Calculated properties

Within r²SCAN, an interstitial C atom adjacent to an interstitial H atom in diamond cubic Si (charge +1, Cs symmetry, local vibrational mode: the 5th highest of 7) is found to have a vibrational frequency in the harmonic approximation of 736 cm⁻¹, a harmonic LVM frequency ω after D-for-H substitution at the defect of 697 cm⁻¹ and a harmonic frequency with ¹³C substituted for ¹²C at the defect C atom of 715 cm⁻¹. an isolated pair of neutral Be and Bi atoms (lowest electronic state found, classical scattering by the repulsive part of the potential, Be striking Bi at rest, by laboratory energy) was studied in scalar-relativistic r2SCAN (remark: not checked against measurements), where its elastic stopping cross section at 104 eV equals 23.2 eV Å², its elastic stopping cross section at 313 eV equals 38.5 eV Å², its elastic stopping cross section at 1043 eV equals 58.9 eV Å² and its elastic stopping cross section at 3129 eV equals 76.7 eV Å². Within scalar-relativistic ωB97M-V, an isolated Pd⁰–Pb⁰ atom pair (lowest electronic state found, head-on collision, by centre-of-mass energy) (remark: not checked against measurements; lacks spin-orbit coupling, which matters here) is found to have a closest-approach distance at 1 eV of 2.027 Å, a closest-approach distance at 3 eV of 1.931 Å, a closest-approach distance at 10 eV of 1.757 Å, a closest-approach distance at 30 eV of 1.542 Å and a closest-approach distance at 100 eV of 1.270 Å. An O atom (bonded to 3 In; to 4 In without the defect; 1.98 Å from the defect) at an O vacancy holding two H (charge +2; as one H on metal and a hydroxyl; the missing O was bonded to 3 In and 1 Zn; nearest metals In at 2.0 Å, Zn at 2.1 Å, In at 2.3 Å, In at 2.7 Å and Ga at 3.1 Å) in amorphous multicomponent oxide with In, Ga and Zn cations in a mole ratio of 4:2:3 was studied in r²SCAN (remark: such values missed their lab check; a learned potential made the glass), where its ¹⁷O QCC (C_Q) equals -1.40 MHz and its η (EFG) equals 0.78. Within transition-state theory with Eckart tunneling on ωB97M-V//ωB97X-D3(BJ), the reaction of TaBr$_{5}$ with CH$_{3}$OH to form Ta(CH$_{3}$O)Br$_{4}$ and HBr in the gas phase (remark: this method missed its lab check on rates; overstated, as the saddle lies below the reactants) is found to have a log10 k at 100 °C (high-pressure limit, k in cm³ molecule⁻¹ s⁻¹) of -12.9, a log10 k at 200 °C (high-pressure limit, k in cm³ molecule⁻¹ s⁻¹) of -13.2, a log10 k at 300 °C (high-pressure limit, k in cm³ molecule⁻¹ s⁻¹) of -13.3 and a log10 k at 400 °C (high-pressure limit, k in cm³ molecule⁻¹ s⁻¹) of -13.3. Within RPBE on rescaled r2SCAN geometries, an isolated 1.23 nm thick (111) slab of cubic CoSi$_{2}$ [Fm-3m, cubic] (12 atomic layers, both faces Si-terminated and cut 0.77 Å above the next Co layer, with 8.2 H atoms/nm² adsorbed in an ordered layer on the top face, 300 K, current along [10-1]) (remark: not checked against measurements) is found to have a ballistic electrical conductance per unit transverse length of 11.2 G₀/nm, a ballistic conductance per unit cross-sectional area of 0.700 ×10¹⁵ S/m², a bulk-normalized ballistic conductance per area of 0.893, a conductivity normalised by its bulk value at the same constant τ of 0.682 and a fraction of the adsorbate-free film's ballistic conductance along the same lattice direction of 0.838. a (111) superlattice of perovskite SrTiO3 and CaHfO3 (3 and 1 cation planes in turn, stress-free) was studied in GGA-PBEsol (remark: not checked against measurements), where its ΔE$_{f}$ w.r.t. 0.75 SrTiO$_{3}$ + 0.25 CaHfO$_{3}$ (both perovskite) equals 90.7 meV per formula unit. Within LC-ωPBE-D3(BJ)/SMD//B3LYP-D4, the reaction of HF with Ti(OH)$_{3}$(NH$_{2}$) in water to give NH$_{3}$ and TiF(OH)$_{3}$ (undissociated molecules at 1 mol/L in pure water, no explicit solvent) (remark: checked against only a few measurements; the continuum hydrates HF too weakly) is found to have a ΔG of reaction (25 °C) of -60.3 kJ/mol. a rutile TiO$_{2}$ supercell (8 formula units) containing 1 oxygen vacancy and 2 Ga substituting for Ti (lowest arrangement found, (110) film clamped to the lattice of RuO2, space group P1, the ideal rutile cell's axes a ≤ b, single domain at 0 K and fixed strain) was studied in GGA-PBEsol (remark: the same calculation in r2SCAN+rVV10 missed its lab check; for one orientation of the dopants; the cell is polar, so this may be a frozen ferroelectric's response; undoped rutile TiO2 comes out much too soft), where its mean zero-frequency dielectric permittivity ε(0) equals 73.3, its static ε$_{r}$ perpendicular to the film surface equals 81.5, its static k-value in the a direction equals 60.9, its static relative permittivity along the b axis equals 84.3 and its c-axis static κ equals 74.8. Within DD-RSH-CAM, C on Si's site in β-Si3N4 [P63/m] (remark: a charge may not be stable) is found to have a zero-phonon line for hole capture in charge state -1 of 4.87 eV, a relaxation energy for hole capture in charge state -1 of 1.60 eV, an average phonon energy for hole capture in charge state -1 of 72 meV, a HR factor S, lower limit (h⁺ capture, charge state -1) of 22.2, a classical hole capture barrier from the configuration coordinate diagram (initial charge -1) of 1.68 eV and an emission peak energy for radiative hole capture in charge state -1 of 3.27 eV. Within r2SCAN+rVV10, the reaction Al(CH3)2* + F* + Al(CH3)3(g) → Al(CH3)3* + AlF(CH3)2(g) at a top Al atom (originally bonded to 3 O and 3 F) on fluorinated α-Al2O3(0001), with 15.3 F per nm² (1.37 nm² cell) (remark: not checked against measurements) is found to have a reaction energy ΔE for taking up the ligand of 1.62 eV. CCO* → CO* + C* on Ir(111) was studied in harmonic transition-state theory on optB88-vdW//rev-vdW-DF2 (remark: the same calculation in rev-vdW-DF2 missed its lab check on barriers), where its lg(k$_{fwd}$/s⁻¹) at 200 °C equals 7.2, its lg(k$_{fwd}$/s⁻¹) at 300 °C equals 8.1, its lg(k$_{fwd}$/s⁻¹) at 400 °C equals 8.8 and its 300 °C reverse rate constant per site at unit coverages, log10(k/s⁻¹) equals 1.7.